Calculated properties

Calculations on Be$_{8}$Ru$_{3}$Ti (space group P3m1) (compare: mixture) with LDA against the same mixture relaxed again yield an E(compound) − E(competing-phase mixture) in DFT-LDA of 31 meV per atom.